First-principles data

At the r2SCAN with HSE06 band edges level, a N-for-Se substitution in CuAuSe4 (P21/m) (2e site at (0.57, 0.25, 0.63), most favorable growth conditions for the defect) shows a formation energy with Fermi level at valence band top (charge 0) of 3.83 eV and a formation energy with Fermi level at valence band top (charge -1) of 3.94 eV.